With MACE-MPA-0 (machine-learned potential), we obtain for Y₂ScAlO₆ in R3̄ a shear modulus (Hill average) of 75.01 GPa, a Young's modulus (Hill average) of 191.6 GPa, an elastic constant C11 of 312.9 GPa, an elastic constant C12 of 131.8 GPa, an elastic constant C13 of 49.54 GPa and an elastic constant C33 of 235.5 GPa. With MACE-MPA-0 (machine-learned potential), we obtain for LaYCu₄Si₄ in Cmmm a shear modulus (Hill average) of 65.72 GPa, a Young's modulus (Hill average) of 163.6 GPa, a highest zone-centre vibration of the computed cell of 404.7 cm⁻¹, an energy of mixing from YCu2Si2 and LaCu2Si2 in the I4/mmm structure of 10.58 meV/atom, a Poisson's ratio (Hill average) of 0.245 and a longitudinal speed of sound in a polycrystal of 5.723 km/s. Calculations on La₅TaNbO₁₂ in C2 with MACE-MPA-0 (machine-learned potential) yield a shear modulus (Hill average) of 48.25 GPa, a Young's modulus (Hill average) of 128.6 GPa, a highest zone-centre vibration of the computed cell of 636.4 cm⁻¹, an energy of mixing from La5Nb2O12 and La5Ta2O12 in the C2/m structure of -9.852 meV/atom, a Poisson's ratio (Hill average) of 0.333 and a longitudinal speed of sound in a polycrystal of 5.476 km/s. With MACE-MPA-0 (machine-learned potential), we obtain for Co₃Pt₂Cu₇ in P2/m a shear modulus (Hill average) of 61.62 GPa, a Young's modulus (Hill average) of 164.0 GPa, a highest zone-centre vibration of the computed cell of 226.4 cm⁻¹, an energy of mixing from Co5Cu7 and Pt5Cu7 in the Cmmm structure of -30.87 meV/atom, a Poisson's ratio (Hill average) of 0.331 and a longitudinal speed of sound in a polycrystal of 4.652 km/s. With MACE-MPA-0 (machine-learned potential), we obtain for Mn₂CrGeN in I4/mcm (remark: doubtful) a shear modulus (Hill average) of 70.26 GPa, a Young's modulus (Hill average) of 177.7 GPa, an elastic constant C11 of 226.3 GPa, an elastic constant C12 of 70.92 GPa, an elastic constant C13 of 61.11 GPa and an elastic constant C33 of 299.7 GPa. Calculations on Rb₃RhCl₆ in P3̄m1 with PBEsol yield a shear modulus (Hill average) of 6.07 GPa, a Young's modulus (Hill average) of 14.90 GPa, an elastic constant C11 of 18.86 GPa, an elastic constant C12 of 5.19 GPa, an elastic constant C13 of 2.58 GPa and an elastic constant C33 of 23.46 GPa. With PET-OMat-S (machine-learned potential), we obtain for CuTaVO₆ in P1 (remark: not the ground state) a shear modulus (Hill average) of 48.15 GPa, a Young's modulus (Hill average) of 125.3 GPa, a highest zone-centre vibration of the computed cell of 852.7 cm⁻¹, a Poisson's ratio (Hill average) of 0.301, a longitudinal speed of sound in a polycrystal of 5.317 km/s and a transverse speed of sound in a polycrystal of 2.835 km/s. Calculations on Pb2CdS2Se in I4/mmm with PET-OMat-S (machine-learned potential) yield a shear modulus (Hill average) of 24.27 GPa, a Young's modulus (Hill average) of 63.26 GPa, an elastic constant C11 of 85.74 GPa, an elastic constant C12 of 46.74 GPa, an elastic constant C13 of 26.93 GPa and an elastic constant C33 of 109.9 GPa. With r2SCAN, we obtain for CsRb₂Cr₃Se₆ in Cm a shear modulus (Hill average) of 28.80 GPa, a Young's modulus (Hill average) of 71.83 GPa, a largest spin moment on one atom of 3.140 μB, an energy of mixing from RbCrSe2 and CsCrSe2 in the R3m structure of 4.173 meV/atom, a Poisson's ratio (Hill average) of 0.247 and a longitudinal speed of sound in a polycrystal of 4.108 km/s. Calculations on CoPt₃Cu₃ in R3m with MACE-MPA-0 (machine-learned potential) yield a shear modulus (Hill average) of 61.44 GPa, a Young's modulus (Hill average) of 165.8 GPa, an elastic constant C11 of 320.6 GPa, an elastic constant C12 of 147.7 GPa, an elastic constant C13 of 115.3 GPa and an elastic constant C33 of 269.5 GPa. Calculations on ordered Hg₀.₅Zn₀.₅S₀.₇₅Te₀.₂₅ in P3m1 with Stillinger-Weber (force field) yield a shear modulus (Hill average) of 25.34 GPa, a Young's modulus (Hill average) of 69.17 GPa, an elastic constant C11 of 127.6 GPa, an elastic constant C12 of 71.81 GPa, an elastic constant C13 of 64.78 GPa and an elastic constant C33 of 113.3 GPa. With PET-OMat-S (machine-learned potential), we obtain for ordered Mg₀.₂₅Zn₀.₇₅Se₀.₅Te₀.₂₅S₀.₂₅ in Cm a shear modulus (Hill average) of 22.84 GPa, a Young's modulus (Hill average) of 59.56 GPa, a highest zone-centre vibration of the computed cell of 315.3 cm⁻¹, an energy of mixing from MgZn3Se2Te2 and MgZn3Se2S2 in the Cmm2 structure of 15.27 meV/atom, a Poisson's ratio (Hill average) of 0.304 and a longitudinal speed of sound in a polycrystal of 4.261 km/s. With PET-OMat-S (machine-learned potential), we obtain for KHSe₃ in P1̄ (remark: doubtful: it relaxed to a cell whose proportions differ from the given one's by over 8%) a shear modulus (Hill average) of 3.18 GPa, a Young's modulus (Hill average) of 8.09 GPa, a Poisson's ratio (Hill average) of 0.272, a longitudinal speed of sound in a polycrystal of 1.835 km/s, a transverse speed of sound in a polycrystal of 1.026 km/s and an elastic Debye temperature of 108.9 K. Calculations on ordered Cs₂Tl₂Te₂Se₀.₅S₀.₅ in P1̄ with PET-OMAD-S (machine-learned potential) yield a shear modulus (Hill average) of 3.32 GPa, a Young's modulus (Hill average) of 9.25 GPa, a highest zone-centre vibration of the computed cell of 199.8 cm⁻¹, a Poisson's ratio (Hill average) of 0.395, a longitudinal speed of sound in a polycrystal of 1.842 km/s and a transverse speed of sound in a polycrystal of 0.768 km/s. With MACE-MPA-0 (machine-learned potential), we obtain for Ag₂AlBSe₄ in I4̄ a shear modulus (Hill average) of 15.90 GPa, a Young's modulus (Hill average) of 43.74 GPa, an elastic constant C11 of 80.69 GPa, an elastic constant C12 of 54.78 GPa, an elastic constant C13 of 50.09 GPa and an elastic constant C33 of 62.76 GPa. Calculations on Pt₂PdCu₃ in P4/mmm with EAM (force field) yield a shear modulus (Hill average) of 50.21 GPa, a Young's modulus (Hill average) of 137.2 GPa, an elastic constant C11 of 257.5 GPa, an elastic constant C12 of 112.9 GPa, an elastic constant C13 of 154.2 GPa and an elastic constant C33 of 191.6 GPa.